Simulation summary

In the lab, Cu2O (Pn-3m) shows a band gap of 2.0 eV (cuprite). With RS-DDH, we obtain for cuprite Cu$_{2}$O a computed minimum direct energy gap of 1.583 eV.
Calculations on Ca$_{2}$Rh$_{3}$Co in R$\bar{3}$m, #166 with DFT (PBEsol) yield a magnetic moment of 0.3 μ_B/atom.
Calculations on In$_{4}$GaAs$_{5}$ in Imm2, #44 with PET-OMat-S (machine-learned potential) yield a volume of 28 Å^3/atom.
With DFT (r2SCAN), we obtain for Cs2ScInI4Br2 in P-1 (remark: doubtful) an average electron effective mass of 2.88 m_e.